Computed values

MACE-MPA-0+D3(BJ) (machine-learned potential) gives Cu2WS2Se2 in Fmm2 (pressure: 6 GPa) a volume of 19.1 Å³/atom.
r2SCAN gives SbO2 in I41/amd an E_f of -1.26 eV atom⁻¹. Measurements on Sb2O4 (phase not stated) find a formation enthalpy of -209.8 kcal/mol (calorimetry).
PW91 gives Hg4S2SeTe in P3m1 (P3m1 order with 40% unlike pairs) (remark: doubtful: it includes the strain energy of another functional's geometry) an energy measured from that of the P3m1 ordering with an unlike-pair fraction of 20% of 0.607 meV per atom.
LDA gives BaSrZr2O6 in Pmm2 (uniaxially strained by +2.4% along [001], zero transverse strain) (remark: doubtful) a hole effective mass m_h* harmonically averaged over directions of 1.747 m₀.